Computed values

Formula	Symmetry	System	Method	Result
AgBiSCl2	Cmcm	temperature: 300	Boltzmann equation in r²SCAN+rVV10	mean relative phonon linewidth at 300 K (dispersion-corrected r2SCAN) 13.3 %
AgBaCuTe₂	P2₁/c	temperature: 300	Boltzmann equation in r²SCAN+rVV10	mean relative phonon linewidth at 300 K (dispersion-corrected r2SCAN) 9.4 %
Cl₂NbS₂Ta	Pm	-	r²SCAN+rVV10	mean relative phonon linewidth at 300 K (dispersion-corrected r2SCAN) 0.3 %; ratio of the largest to the smallest principal lattice thermal conductivity at 300 K in r2SCAN with van der Waals interactions 24.4; MFP below which phonons contribute 50% of κ_lat at 300 K (r²SCAN, BTE) 123.8 nm; average LTC at 300 K excluding isotope scattering, from r2SCAN Boltzmann transport calculations 34.64 W m-1 K-1; four-phonon (4ph) share of scattering among the phonons responsible for heat transport at 300 K from the Peierls–Boltzmann equation in r2SCAN 3 %; κ_lat along the highest-conductivity axis (T = 300 K, r2SCAN+rVV10) 59.9 W m-1 K-1